Simulation summary

## neutral Ar atom interacting with a neutral Bi atom in vacuum, lowest state found, head-on (180° c.m. scattering), c.m. energies
scalar-relativistic r²SCAN results
remark: not checked against measurements; lacks spin-orbit coupling, which matters here
turning-point distance for a collision energy of 1 eV: 2.683 angstrom
turning-point distance for a collision energy of 3 eV: 2.241 angstrom
turning-point distance for a collision energy of 10 eV: 1.824 angstrom
turning-point distance for a collision energy of 30 eV: 1.509 angstrom
turning-point distance for a collision energy of 100 eV: 1.176 angstrom

## neutral Ca atom interacting with a neutral I atom in vacuum, lowest state found, head-on (180° c.m. scattering), c.m. energies
scalar-relativistic ωB97M-V results
remark: not checked against measurements
turning-point distance for a collision energy of 1000 eV: 0.609 angstrom
turning-point distance for a collision energy of 3000 eV: 0.4169 angstrom

## neutral Si atom interacting with a neutral Ag atom in vacuum, lowest state found, head-on (180° c.m. scattering), c.m. energies
scalar-relativistic ωB97M-V results
remark: not checked against measurements
turning-point distance for a collision energy of 1000 eV: 0.535 angstrom
turning-point distance for a collision energy of 3000 eV: 0.3639 angstrom

## an isolated pair of neutral Y and Ir atoms, lowest electronic state found, head-on collision, by centre-of-mass energy
scalar-relativistic r²SCAN results
remark: not checked against measurements; lacks spin-orbit coupling, which matters here
turning-point distance for a collision energy of 1 eV: 1.684 angstrom
turning-point distance for a collision energy of 3 eV: 1.643 angstrom
turning-point distance for a collision energy of 10 eV: 1.541 angstrom
turning-point distance for a collision energy of 30 eV: 1.385 angstrom
turning-point distance for a collision energy of 100 eV: 1.164 angstrom

## an isolated pair of neutral Ca and Ge atoms, lowest electronic state found, head-on collision, by centre-of-mass energy
scalar-relativistic MP2 results
remark: not checked against measurements
turning-point distance for a collision energy of 1 eV: 2.142 angstrom
turning-point distance for a collision energy of 3 eV: 1.950 angstrom
turning-point distance for a collision energy of 10 eV: 1.595 angstrom
turning-point distance for a collision energy of 30 eV: 1.307 angstrom
turning-point distance for a collision energy of 100 eV: 1.015 angstrom
turning-point distance for a collision energy of 300 eV: 0.752 angstrom

## neutral B atom interacting with a neutral Kr atom in vacuum, lowest state found, head-on (180° c.m. scattering), c.m. energies
scalar-relativistic r²SCAN results
remark: not checked against measurements
turning-point distance for a collision energy of 1 eV: 2.006 angstrom
turning-point distance for a collision energy of 3 eV: 1.678 angstrom
turning-point distance for a collision energy of 10 eV: 1.355 angstrom
turning-point distance for a collision energy of 30 eV: 1.093 angstrom
turning-point distance for a collision energy of 100 eV: 0.810 angstrom
turning-point distance for a collision energy of 300 eV: 0.564 angstrom

## an isolated pair of neutral Rh and La atoms, lowest electronic state found, head-on collision, by centre-of-mass energy
scalar-relativistic PBE0 results
remark: not checked against measurements
turning-point distance for a collision energy of 1000 eV: 0.718 angstrom
turning-point distance for a collision energy of 3000 eV: 0.521 angstrom

## free pair of neutral boron atoms, lowest state found, head-on (180° c.m. scattering), c.m. energies
scalar-relativistic r²SCAN results
remark: not checked against measurements
turning-point distance for a collision energy of 1000 eV: 0.1621 angstrom
turning-point distance for a collision energy of 3000 eV: 0.0777 angstrom

## neutral Ge atom interacting with a neutral Rh atom in vacuum, lowest state found, head-on (180° c.m. scattering), c.m. energies
scalar-relativistic Hartree-Fock results
remark: not checked against measurements
turning-point distance for a collision energy of 1000 eV: 0.623 angstrom
turning-point distance for a collision energy of 3000 eV: 0.4518 angstrom

## neutral Al atom interacting with a neutral Ar atom in vacuum, lowest state found, head-on (180° c.m. scattering), c.m. energies
scalar-relativistic CCSD(T) results
remark: not checked against measurements
turning-point distance for a collision energy of 1 eV: 2.246 angstrom
turning-point distance for a collision energy of 3 eV: 1.876 angstrom
turning-point distance for a collision energy of 10 eV: 1.528 angstrom
turning-point distance for a collision energy of 30 eV: 1.243 angstrom
turning-point distance for a collision energy of 100 eV: 0.919 angstrom
turning-point distance for a collision energy of 300 eV: 0.636 angstrom

## neutral Cl atom interacting with a neutral Ru atom in vacuum, lowest state found, head-on (180° c.m. scattering), c.m. energies
scalar-relativistic CCSD(T) results
remark: not checked against measurements
turning-point distance for a collision energy of 1000 eV: 0.554 angstrom
turning-point distance for a collision energy of 3000 eV: 0.3793 angstrom

## neutral Li atom interacting with a neutral Sb atom in vacuum, lowest state found, head-on (180° c.m. scattering), c.m. energies
scalar-relativistic MP2 results
remark: not checked against measurements
turning-point distance for a collision energy of 1 eV: 1.868 angstrom
turning-point distance for a collision energy of 3 eV: 1.681 angstrom
turning-point distance for a collision energy of 10 eV: 1.340 angstrom
turning-point distance for a collision energy of 30 eV: 1.036 angstrom
turning-point distance for a collision energy of 100 eV: 0.761 angstrom
turning-point distance for a collision energy of 300 eV: 0.534 angstrom

## neutral S atom interacting with a neutral V atom in vacuum, lowest state found, head-on (180° c.m. scattering), c.m. energies
scalar-relativistic CCSD(T) results
remark: not checked against measurements
turning-point distance for a collision energy of 3000 eV: 0.3019 angstrom

## neutral Nb atom interacting with a neutral Pd atom in vacuum, lowest state found, head-on (180° c.m. scattering), c.m. energies
scalar-relativistic Hartree-Fock results
remark: not checked against measurements
turning-point distance for a collision energy of 1 eV: 2.117 angstrom
turning-point distance for a collision energy of 3 eV: 1.906 angstrom
turning-point distance for a collision energy of 10 eV: 1.636 angstrom
turning-point distance for a collision energy of 30 eV: 1.395 angstrom
turning-point distance for a collision energy of 100 eV: 1.138 angstrom
turning-point distance for a collision energy of 300 eV: 0.913 angstrom

## an isolated pair of neutral K and Rb atoms, lowest electronic state found, head-on collision, by centre-of-mass energy
scalar-relativistic LDA results
remark: not checked against measurements
turning-point distance for a collision energy of 1000 eV: 0.544 angstrom
turning-point distance for a collision energy of 3000 eV: 0.3727 angstrom

## neutral K atom interacting with a neutral Bi atom in vacuum, lowest state found, head-on (180° c.m. scattering), c.m. energies
scalar-relativistic Hartree-Fock results
remark: not checked against measurements
turning-point distance for a collision energy of 300 eV: 0.905 angstrom
turning-point distance for a collision energy of 1000 eV: 0.646 angstrom
turning-point distance for a collision energy of 3000 eV: 0.4513 angstrom

## neutral Hg atom interacting with a neutral Tl atom in vacuum, lowest state found, head-on (180° c.m. scattering), c.m. energies
scalar-relativistic PBE0 results
remark: not checked against measurements; lacks spin-orbit coupling, which matters here
turning-point distance for a collision energy of 1 eV: 2.358 angstrom
turning-point distance for a collision energy of 3 eV: 2.148 angstrom
turning-point distance for a collision energy of 10 eV: 1.881 angstrom
turning-point distance for a collision energy of 30 eV: 1.623 angstrom
turning-point distance for a collision energy of 100 eV: 1.333 angstrom

## neutral Cu atom interacting with a neutral Zr atom in vacuum, lowest state found, head-on (180° c.m. scattering), c.m. energies
scalar-relativistic ωB97M-V results
remark: not checked against measurements
turning-point distance for a collision energy of 1 eV: 1.889 angstrom
turning-point distance for a collision energy of 3 eV: 1.750 angstrom
turning-point distance for a collision energy of 10 eV: 1.518 angstrom
turning-point distance for a collision energy of 30 eV: 1.286 angstrom
turning-point distance for a collision energy of 100 eV: 1.029 angstrom
turning-point distance for a collision energy of 300 eV: 0.808 angstrom

## neutral B atom interacting with a neutral W atom in vacuum, lowest state found, head-on (180° c.m. scattering), c.m. energies
scalar-relativistic LDA results
remark: not checked against measurements; lacks spin-orbit coupling, which matters here
turning-point distance for a collision energy of 1 eV: 1.392 angstrom
turning-point distance for a collision energy of 3 eV: 1.338 angstrom
turning-point distance for a collision energy of 10 eV: 1.216 angstrom
turning-point distance for a collision energy of 30 eV: 1.036 angstrom
turning-point distance for a collision energy of 100 eV: 0.814 angstrom
turning-point distance for a collision energy of 300 eV: 0.611 angstrom

## an isolated pair of neutral Na and Tl atoms, lowest electronic state found, head-on collision, by centre-of-mass energy
scalar-relativistic CCSD(T) results
remark: not checked against measurements; lacks spin-orbit coupling, which matters here
turning-point distance for a collision energy of 1 eV: 2.215 angstrom
turning-point distance for a collision energy of 3 eV: 1.958 angstrom
turning-point distance for a collision energy of 10 eV: 1.619 angstrom
turning-point distance for a collision energy of 30 eV: 1.327 angstrom
turning-point distance for a collision energy of 100 eV: 1.041 angstrom

## neutral Ti atom interacting with a neutral Tc atom in vacuum, lowest state found, head-on (180° c.m. scattering), c.m. energies
scalar-relativistic ωB97M-V results
remark: not checked against measurements
turning-point distance for a collision energy of 1000 eV: 0.583 angstrom
turning-point distance for a collision energy of 3000 eV: 0.4017 angstrom

## neutral Al atom interacting with a neutral Nb atom in vacuum, lowest state found, head-on (180° c.m. scattering), c.m. energies
scalar-relativistic MP2 results
remark: not checked against measurements
turning-point distance for a collision energy of 30 eV: 1.287 angstrom
turning-point distance for a collision energy of 100 eV: 1.010 angstrom
turning-point distance for a collision energy of 3000 eV: 0.3367 angstrom

## an isolated pair of neutral Sb and Lu atoms, lowest electronic state found, head-on collision, by centre-of-mass energy
scalar-relativistic r²SCAN results
remark: not checked against measurements
turning-point distance for a collision energy of 1000 eV: 0.734 angstrom
turning-point distance for a collision energy of 3000 eV: 0.541 angstrom

## neutral N atom interacting with a neutral Kr atom in vacuum, lowest state found, head-on (180° c.m. scattering), c.m. energies
scalar-relativistic LDA results
remark: not checked against measurements
turning-point distance for a collision energy of 1000 eV: 0.4033 angstrom
turning-point distance for a collision energy of 3000 eV: 0.2559 angstrom